Simulation summary

According to DFT (PBE), Sc4YAlN6 [C2/m] has a G_VRH of 134.3 GPa, an aggregate Young's modulus Y (VRH) of 325.8 GPa, a Poisson's ratio (Voigt–Reuss–Hill average) of 0.213, a polycrystalline longitudinal elastic wave velocity vl of 9.026 km/s and a speed of sound (shear waves, polycrystal) of 5.451 km/s.
According to PET-MAD-S 1.6 (machine-learned potential), BaBiO2Cl [Cmcm] has a G_VRH of 19.55 GPa and an aggregate Young's modulus Y (VRH) of 50.62 GPa.